## lattice diffusion of Te in fcc Ag
PBEsol results
remark: the same calculation in r2SCAN missed its lab check
E_m(Te_Ag–V_Ag): 0.77 eV